Q: What does BEEF-vdW give for Co4ZnAl3 (P4/mmm)?
A: The formation energy is -0.5 eV/atom.

Q: What does r2SCAN give for Mg4Zn3O7 (R3m) (ε_biax = -3% in the (11-20) plane)?
A: The electron effective mass is 0.38 m_e.

Q: What does PBEsol give for MnCo2PdNi4 (P-4m2)?
A: The magnetic moment is 1.1 μB/atom.

Q: What does HSE06 give for Si2H2Cl4 (P2_1/c)?
A: The theoretical band gap is 5.8 eV.

Task: estimate the r2SCAN result for Sr3CaHg4O8 (Pm).
Answer: electron effective mass 0.39 m_e

Q: What does HSE06 give for Cu3CS4 (I-42m) (-0.5% uniaxial deformation along [001]) (remark: doubtful: the average over energy may be far from the value at the Fermi level itself, and can even change the other way)?
A: The density of states within about 0.2 eV of the Fermi level is 0.559 states/eV per atom.

Task: estimate the PBEsol result for Mg2SnS2Te (I4/mmm).
Answer: volume 23 Å³/atom

Task: estimate the MACE-MPA-0 (machine-learned potential) result for TiNiCu2 (P4/nmm).
Answer: lowest optical phonon at the zone centre (negative if imaginary) 80.86 cm⁻¹

Q: What does r2SCAN give for NbWAl6 (Cmmm)?
A: The theoretical band gap is 0.0 eV.

Q: What does AM05 give for simple cubic Si (ε_biax = +1.5% in the (001) plane)?
A: The theoretical band gap is 0.0 eV.
When unstrained Si (diamond structure, Fd-3m) is measured, the band gap is 1.1 eV (0 K).

Task: estimate the PBE result for Sc3Ni2Si3 (Cmcm).
Answer: theoretical gap between filled and empty bands at the mesh's k-points, which can be wider than the band gap (0 if under 0.1 eV) 0.00 eV

Task: estimate the PET-MAD-S 1.6+D3(BJ) (machine-learned potential) result for Cd4ZnS5 (I-4m2).
Answer: formation energy -0.9 eV/atom

Task: estimate the MS2 result for LiAlS2 (I-42d) (remark: doubtful: it includes the strain energy of another functional's geometry).
Answer: formation energy -1.4 eV/atom

Q: What does HSE06 give for CeAuOS (Cmme) (+3.6% shear strain between [010] and [001])?
A: The magnetic moment is 0.2 μB/atom.

Task: estimate the PBEsol result for GeHfO3 (R3m).
Answer: bulk modulus 130 GPa

Task: estimate the r2SCAN result for Cu4In4Se7S (Imm2).
Answer: formation energy -0.6 eV/atom